Simulation summary

In$_2$Ga$_2$BAs$_5$ (Cm), neutral interstitial In, 50-site supercell; LDA; calculated gap between filled and empty levels 0.000 eV
Ti-Cu-Al-Pt compound Ti$_4$Cu$_2$Al$_3$Pt (Amm2); PBEsol; mean distance from Pt to its 12 nearest neighbours 2.795 Å
ZrNbNiP (P21/m), (010) surface, 3.6 Å film; PBEsol; density of states within about 0.2 eV of the Fermi level 0.817 states/eV per atom
GaSn$_7$Si$_6$Ge$_{10}$ (P1), well-separated dopants; HSE06 (remark: doubtful: it includes the strain energy of another functional's geometry); interaction energy of the pair (negative for attraction) 0.157 eV